{"formula": "orthorhombic FeHfSi₂", "sg": "Immm, no. 71", "xc": "DFT (r2SCAN)", "remark": "the magnetic order is undecided", "maximum atomic magnetic moment μ_max [μB]": 1.82, "Js [T]": 0.00, "magnitude of the spin polarisation P at the Fermi energy [%]": 0.00, "FM stabilisation energy against the most favourable competing order [meV per magnetic atom]": -9}
{"formula": "HfTaNb", "sg": "P4/nmm", "case": "(001) surface, slab: large", "xc": "RPBE", "oxygen adsorption energy calculated with the RPBE functional [eV]": -2.477}
{"formula": "tetragonal Rh₄Tm₅Ge₁₀", "sg": "P4/mbm, no. 127", "case": "(110) face, slab: large", "xc": "BEEF-vdW, on RPBE's structures", "adsorption energy ΔE_H calculated with the BEEF-vdW functional [eV]": -0.54}
{"formula": "orthorhombic ordered SiTe₀.₂₅Se₀.₇₅", "sg": "Pmn2₁, no. 31", "xc": "hybrid DFT (HSE06)", "calculated direct gap Eg^dir [eV]": 0.52, "calculated band gap including spin-orbit coupling [eV]": 0.31}
{"formula": "La23PtAl72", "sg": "P-6m2", "xc": "DFT (PBEsol)", "formation energy [eV atom⁻¹]": -0.40}
{"formula": "Mg2ZnTe3", "sg": "Cmc21", "xc": "the study of doping limits (r2SCAN, against HSE06's band edges)", "n-type dopability limit below the conduction-band minimum (CBM) [eV]": 0.47}
{"formula": "alpha2-GaTi₃", "case": "(20-21) face", "xc": "DFT (r2SCAN)", "surface energy [J/m²]": 2.03}
{"formula": "CaGdTh(PO4)3", "sg": "P1", "xc": "DFT (r2SCAN)", "remark": "the magnetic order is undecided", "net spin moment [μ_B/atom]": 0.39}
{"formula": "monoclinic BiAl₁₈In₁₇P₃₆", "sg": "Pm, no. 6", "xc": "r2SCANh", "ρ_calc [g/cm3]": 3.77, "signed distance to the hull of all other phases (positive above) [meV per atom]": 37}
{"formula": "8H hexagonal perovskite TaCrBa₂O₆", "xc": "a search for hops corrected in HSE06 (with a learned potential, which alone relaxed some or all structures)", "remark": "here with no correction for the supercell's size", "HSE06 hybrid-functional diffusion barrier of oxygen vacancies along the easiest route [eV]": 1.38}
{"formula": "tetragonal ScCuBa₂O₄", "sg": "P4/mmm, no. 123", "xc": "hybrid DFT (HSE06)", "calculated direct gap Eg^dir [eV]": 3.54, "calculated band gap including spin-orbit coupling [eV]": 3.41, "ρ_calc [g/cm3]": 5.46, "signed distance to the hull of all other phases (positive above) [meV per atom]": -41}
{"formula": "Sr2F5", "sg": "R-3m", "xc": "r2SCAN+rVV10", "net spin moment [μ_B/atom]": 0.00}